Calculated properties

- CdGeH₂O₄ (space group Pm): PBEsol formation energy per atom -1.4 eV atom⁻¹
- PdNiB2 (space group Pmn21): PBEsol formation energy per atom -0.2 eV atom⁻¹
- C₂NbSi (space group P6₃mc): LDA formation energy per atom 0.1 eV atom⁻¹
- CNb₂S MAX phase: r²SCAN formation energy per atom -1.0 eV atom⁻¹
- ordered Si₀.₁Ge₀.₉ (space group R3m): SevenNet-0 (machine-learned potential) formation energy per atom 0.0 eV atom⁻¹
- In₃O₆Sc (space group R3): PBE formation energy per atom -2.0 eV atom⁻¹
- Al₂GaInSb₄ (space group P4̄m2): r²SCAN formation energy per atom -0.2 eV atom⁻¹
- ZrGe (space group Cmcm): PBEsol (remark: doubtful: it includes the strain energy of another functional's geometry) formation energy per atom -0.9 eV atom⁻¹
- N₃Nb₂Ti (space group C2/c): r²SCAN formation energy per atom -1.4 eV atom⁻¹
- α-quartz O₂Si (space group P3₂21): MACE-MPA-0+D3(BJ) (machine-learned potential) formation energy per atom -3.0 eV atom⁻¹; vs expt.: formation enthalpy = -910.9 kJ/mol (low quartz (α-quartz), 298 K)
- Cu₄Pt (space group R3̄m): r²SCAN formation energy per atom -0.1 eV atom⁻¹
- Cr₂FeNRu (space group P4/mmm): PBEsol formation energy per atom -0.2 eV atom⁻¹